We ran DFT-r2SCAN on MgScIrPb in No. 216 and found that its mean atomic volume is 18.5 A^3/atom.
When MgCd2HgSSe3 in Pm is calculated with DFT-PBEsol, the mean atomic volume is 26.9 A^3/atom.